Computed values

| crystal | space group | system | functional | remark | result |
|---|---|---|---|---|---|
| C$_{2}$Cr$_{3}$N$_{4}$W$_{3}$ | P3m1 | - | TPSS | - | N(E) within ~0.4 eV of E$_{F}$ 0.625 states/eV per atom; degree of spin polarisation around E$_{F}$ 36.29 %; max. atomic spin moment m$_{s}$ 2.681 Bohr magnetons |
| scandium titanium bismuth phosphide ScTi$_{3}$Bi$_{2}$P$_{2}$ | P-6m2 | P3m1 order with 28% unlike pairs | HSE | doubtful: a label or description may not fit the structure that was computed | N(E) within ~0.4 eV of E$_{F}$ 0.484 states/eV per atom |